First-principles data

According to r²SCAN, In segregant at the O-terminated Cu(111)/SiO2(0001) coincidence interface (SiO2 as α-quartz) (lowest-energy site, one solute atom per 0.66 nm², 4:1 surface unit cell match, twist angle 0°, SiO2 strain 2.8% and 2.8%) (remark: an idealized interface, with no sites tried inside the SiO2) has a shortest In-O distance from the solute of 2.07 Å, a shortest In-Cu distance from the solute of 2.44 Å, a Bader charge of the In solute of 1.37 e and a Voronoi volume of the In solute of 13.2 Å³.